Simulation summary

[rigid-ion Morse (force field)] Mg2Zn2SnGeO8 (C2/m): transverse wave speed cT in a polycrystalline solid = 3.674 km/s, Debye temperature ΘD from the average sound velocity = 550.6 K
[rVV10] orthorhombic copper germanate, -1.5% uniaxial strain along [010] (remark: not the ground state): largest single-site spin moment (m_max) = 0.646 μB, E_strained − E_unstrained = 2.408 meV atom⁻¹, σ (uniaxial, tension positive) = -4.168 GPa